Calculated properties

HSE06 predicts that the (11-20) surface of SrCuBi [P63/mmc, hexagonal] (4.6 Å thin film) has an IP of 4.08 eV.